compound; space group; theory; remark; result
CaGaInS4; P4/nbm; PBEsol; -; "direction-averaged hole mass mh (harmonic mean) 0.758 mₑ; Voigt–Reuss–Hill shear modulus 20.67 GPa; VRH Young's modulus 53.02 GPa; elastic modulus C11 57.88 GPa; elastic modulus C12 31.13 GPa"
Ti2S4Br3Cl; P1; rev-vdW-DF2; -; direction-averaged hole mass mh (harmonic mean) 1.643 mₑ
TlCdFCl2; P21/m; HSE06; doubtful; direction-averaged hole mass mh (harmonic mean) 2.548 mₑ
RbAg2Cl3; Immm; GAM; -; direction-averaged hole mass mh (harmonic mean) 1.322 mₑ
ScSbSe3; P21/m; WC; -; direction-averaged hole mass mh (harmonic mean) 0.429 mₑ
Mg2SeI2; P-3m1; TM; -; direction-averaged hole mass mh (harmonic mean) 0.575 mₑ
Sr6Te3S2Se; C2; optB88-vdW; -; direction-averaged hole mass mh (harmonic mean) 0.398 mₑ
In3NbS4; I-43m; AM05; -; direction-averaged hole mass mh (harmonic mean) 1.251 mₑ
CsLiHgSe2; I-4m2; PBEsol; -; "direction-averaged hole mass mh (harmonic mean) 0.339 mₑ; Voigt–Reuss–Hill shear modulus 14.57 GPa; VRH Young's modulus 36.53 GPa; elastic modulus C11 55.06 GPa; elastic modulus C12 9.82 GPa"
TiSiC2; Cm; r2SCAN; -; direction-averaged hole mass mh (harmonic mean) 1.518 mₑ
InGaAl2N4; R3m; PBEsol; -; direction-averaged hole mass mh (harmonic mean) 0.537 mₑ
YLuTa2O8; C2; PBEsol; -; "direction-averaged hole mass mh (harmonic mean) 1.817 mₑ; Voigt–Reuss–Hill shear modulus 77.43 GPa; VRH Young's modulus 201.3 GPa; highest Γ-point phonon frequency of the simulation cell 806.6 cm⁻¹; mixing enthalpy with respect to C2/c YTaO4 and C2/c LuTaO4 0.921 meV/atom; isotropic Poisson ratio (VRH) 0.300"